Calculated properties

| crystal | case | method | remark | result |
|---|---|---|---|---|
| bare (0001) face of beta-Si3N4 | Si atom (bonded to 3 H and Si; 2.1 Å above the adsorbate-free surface's top heavy atom) of intact adsorbed Si2H6, coverage 0.67 per nm² | r²SCAN ΔSCF on r²SCAN+rVV10 geometries | not checked against measurements; the surface is metastable, as it has a lower form; at best metastable, as a reacted form is lower | Si 2p3/2 core-level shift with respect to Si bound to 3 H and another Si in gaseous Si2H6 0.13 eV; initial-state Si 2p3/2 CLS vs. Si with 3 H and one Si as nearest neighbors in Si2H6 vapor 1.69 eV; Si 2p3/2 final-state shift vs. Si with 3 H and one Si as nearest neighbors in Si2H6 vapor -1.56 eV |
| Si0.5Ge0.5(100)-p(2×2) (clean, asymmetric-dimer model) | Si atom (in Cl5Si2; bonded to 3 Cl and Si) of reacted Si2Cl6 (split into Cl5Si2 (on Ge) and Cl (on Si)), coverage 0.82 per nm² | PBEsol ΔSCF on r²SCAN+rVV10 geometries | not checked against measurements; one random arrangement of the alloy; other products may be lower | Si 2p3/2 core-level shift with respect to Si bound to 3 Cl and another Si in gaseous Si2Cl6 -1.49 eV |
| bare (110)-oriented molybdenum surface | Si atom (bonded to C and 3 Cl) of intact adsorbed SiMeCl3, coverage 0.89 per nm² | RPBE ΔSCF on r²SCAN+rVV10 geometries | not checked against measurements; at best metastable, as a reacted form is lower | core-level Si 2p3/2 binding-energy shift (relative to Si bonded to C and 3 Cl in gaseous SiMeCl3, after adding the adsorbate-free surface's work function) -1.70 eV |
| O-covered Ir(111) (0.25 ML, fcc sites, 2×2) | Si atom (bonded to 2 C and 2 Cl) of intact adsorbed SiMe2Cl2, coverage 0.98 per nm² | r²SCAN ΔSCF on r²SCAN+rVV10 geometries | not checked against measurements; at best metastable, as a reacted form is lower | core-level Si 2p3/2 binding-energy shift (relative to Si bonded to 2 C and 2 Cl in gaseous SiMe2Cl2, after adding the adsorbate-free surface's work function) -0.68 eV; initial-state part of the Si 2p3/2 shift (relative to Si bonded to 2 C and 2 Cl in gaseous SiMe2Cl2, after adding the adsorbate-free surface's work function) 1.07 eV; final-state (screening) part of the Si 2p3/2 shift (relative to Si bonded to 2 C and 2 Cl in gaseous SiMe2Cl2, after adding the adsorbate-free surface's work function) -1.75 eV |
| am-SiO2 with a surface OH concentration of 4.1 per nm² | Si atom (in C2H7O2Si; bonded to 2 O and C, and to O of the surface) of the adsorbed product of the step O-SiMe(OMe)2* + H2O → O-SiMe(OH)(OMe)* + MeOH (earlier: SiMe(OMe)3 binds at O-H and loses OMe as MeOH), coverage 0.69 per nm² | r²SCAN ΔSCF on r²SCAN+rVV10 geometries | not checked against measurements; one small patch, and a learned potential made the glass; the surface is metastable, as it has a lower form; the product may have lower forms | core-level Si 2p3/2 binding-energy shift (relative to Si bonded to 3 O and C in gaseous SiMe(OMe)3) 0.52 eV; initial-state part of the Si 2p3/2 shift (relative to Si bonded to 3 O and C in gaseous SiMe(OMe)3) 1.05 eV; final-state (screening) part of the Si 2p3/2 shift (relative to Si bonded to 3 O and C in gaseous SiMe(OMe)3) -0.53 eV |
| clean m-HfO2(-111) | Si atom (in C4H12NSi; bonded to 2 H and N, and to O of the surface) of the adsorbed product of the step SiH2(NEt2)2 → SiH2(NEt2)* + NEt2*, coverage 0.76 per nm² | HSE06 ΔSCF on r²SCAN+rVV10 geometries | not checked against measurements; the product may have lower forms | Si 2p3/2 core-level binding-energy shift relative to Si bonded to 2 H and 2 N in gaseous SiH2(NEt2)2 0.75 eV |
| bare β-Ga2O3(010) | Si atom (in Cl4Si2; bonded to 2 Cl and Si, and to O of the surface; Si-Cl 2.05 to 2.09 Å, Si-Si 2.36 Å, Si-surface O 1.64 Å) of reacted Si2Cl6 (split into Cl4Si2 (on O) and 2 × Cl (on Ga)), coverage 0.73 per nm² | r²SCAN ΔSCF on r²SCAN+rVV10 geometries | not checked against measurements; the surface is metastable, as it has a lower form; other products may be lower | Si 2p3/2 core-level shift with respect to Si bound to 3 Cl and another Si in gaseous Si2Cl6 -1.44 eV; initial-state Si 2p3/2 CLS vs. Si with 3 Cl and one Si as nearest neighbors in Si2Cl6 vapor -0.54 eV; Si 2p3/2 final-state shift vs. Si with 3 Cl and one Si as nearest neighbors in Si2Cl6 vapor -0.90 eV |
| W(110), with half a layer of O in threefold hollows (2×1) | Si atom (in SiH3; bonded to 3 H, and to 3 W of the surface) of the adsorbed product of the step SiH3(NiPr2) → SiH3* + NiPr2*, coverage 0.88 per nm² | PBEsol ΔSCF on r²SCAN+rVV10 geometries | not checked against measurements; the product may have lower forms | vacuum-referenced Si 2p3/2 BE shift (adsorbate-free substrate's work function added) from the gas-phase SiH3(NiPr2) value for Si with bonds to 3 H and N -1.71 eV |
| am-InGaZnO4 with a surface OH concentration of 6.9 per nm² | Si atom (in C4H11O3Si; bonded to 3 O, and to O of the surface) of the adsorbed product of the step O-Si(OEt)3* + H2O → O-Si(OH)(OEt)2* + EtOH (earlier: Si(OEt)4 binds at O-H and loses OEt as EtOH), coverage 0.86 per nm² | r²SCAN ΔSCF on r²SCAN+rVV10 geometries | not checked against measurements; one small patch, and a learned potential made the glass; the surface is metastable, as it has a lower form; the product may have lower forms | core-level Si 2p3/2 binding-energy shift (relative to Si bonded to 4 O in gaseous Si(OEt)4) -1.06 eV; initial-state part of the Si 2p3/2 shift (relative to Si bonded to 4 O in gaseous Si(OEt)4) -0.23 eV; final-state (screening) part of the Si 2p3/2 shift (relative to Si bonded to 4 O in gaseous Si(OEt)4) -0.83 eV |
| bare (111)-oriented gold surface | Si atom (in C3H9Si; bonded to 3 C, and to Au of the surface) of the adsorbed product of the step SiMe3(NMe2) → SiMe3* + NMe2*, coverage 0.86 per nm² | r²SCAN ΔSCF on r²SCAN+rVV10 geometries | not checked against measurements; the real surface's full reconstruction is left out; the product may have lower forms | core-level Si 2p3/2 binding-energy shift (relative to Si bonded to N and 3 C in gaseous SiMe3(NMe2), after adding the adsorbate-free surface's work function) -1.26 eV; initial-state part of the Si 2p3/2 shift (relative to Si bonded to N and 3 C in gaseous SiMe3(NMe2), after adding the adsorbate-free surface's work function) 1.50 eV; final-state (screening) part of the Si 2p3/2 shift (relative to Si bonded to N and 3 C in gaseous SiMe3(NMe2), after adding the adsorbate-free surface's work function) -2.76 eV |
| bare (111)-oriented aluminum surface | Si atom (in Cl3Si; bonded to 3 Cl, and to Al of the surface) of the adsorbed product of the step SiCl4 → SiCl3* + Cl*, coverage 0.91 per nm² | PBEsol ΔSCF on r²SCAN+rVV10 geometries | not checked against measurements; the product may have lower forms | XPS chemical shift of Si 2p3/2 vs. Si bonded to 4 Cl in SiCl4(g) (adsorbate-free surface work function added) -4.37 eV |
| hydroxylated monoclinic ZrO2(-111), with 4.5 bridging OH per nm² | Si atom (bonded to 3 O and C, and to O of the surface) of intact adsorbed Si(nPr)(OMe)3, coverage 0.75 per nm² | PBEsol ΔSCF on r²SCAN+rVV10 geometries | not checked against measurements; a bond of the surface opens | core-level Si 2p3/2 binding-energy shift (relative to Si bonded to 3 O and C in gaseous Si(nPr)(OMe)3) 0.04 eV |
| Ru(0001)-p(2×2)-O (θ = 1/4, hcp sites) | Si atom (in CH3ClSi; bonded to C and Cl, and to O and Ru of the surface) of reacted SiMeCl3 (split into CH3ClSi (on O and Ru) and 2 × Cl (on Ru)), coverage 0.99 per nm² | PBEsol ΔSCF on r²SCAN+rVV10 geometries | not checked against measurements; other products may be lower | core-level Si 2p3/2 binding-energy shift (relative to Si bonded to C and 3 Cl in gaseous SiMeCl3, after adding the adsorbate-free surface's work function) -3.36 eV |
| bare GaAs(110) | Si atom (in Cl3Si; bonded to 3 Cl, and to Ga of the surface) of the adsorbed product of the step Si2Cl6 → SiCl3* + SiCl3* (SiCl3 = trichlorosilyl), coverage 0.74 per nm² | PBEsol ΔSCF on r²SCAN+rVV10 geometries | not checked against measurements; the product may have lower forms | Si 2p3/2 core-level shift with respect to Si bound to 3 Cl and another Si in gaseous Si2Cl6 -2.24 eV |
| bare, unpassivated (10-10) GaN | Si atom (bonded to 4 F, and to N of the surface) of intact adsorbed SiF4, coverage 1.01 per nm² | HSE06 ΔSCF on r²SCAN+rVV10 geometries | not checked against measurements; partly dissociated, with a bond stretched by over 18% | Si 2p3/2 BE shift from Si with 4 bonded F neighbors in SiF4 vapor -3.31 eV |
| bare (100)-oriented copper surface | Si atom (in ClH2Si; bonded to 2 H and Cl, and to 2 Cu of the surface) of reacted SiH2Cl2 (split into ClH2Si (on Cu) and Cl (on Cu)), coverage 0.99 per nm² | PBEsol ΔSCF on r²SCAN+rVV10 geometries | not checked against measurements; other products may be lower | Si 2p3/2 CLS (reference: Si bonded to 2 H and 2 Cl in SiH2Cl2 gas, adsorbate-free surface WF added) -3.63 eV |